Computed values

tin(IV) oxide, (001)-oriented slab, thickness of about 8 Å, with substitution of the outermost Sn by V by DFT-HSE06 -> magnetic moment per atom 0.1 μB per atom
FeCo in Cmmm by RPBE -> magnetic moment per atom 2.2 μB per atom [experiment: FeCo (Pm-3m): saturation moment per atom 2.5 μB (0 K)]
Co2CaAs2, (101)-oriented slab, thickness t ≈ 7 Å (ordered-cell indices) by DFT (LDA) -> magnetic moment per atom 0.0 μB per atom
beta-H2NiO2, 2D sheet, 2-layer stack by DFT (LDA) -> magnetic moment per atom 0.4 μB per atom